DFT results

Formula  Functional  Remark  Bond length averaged over all bonds [Å]  ΔE_f [eV/atom]
non-crystalline Si0.52Mg0.31B0.17O1.11N0.33  r²SCAN+rVV10  a learned potential made the glass  1.767  -2.426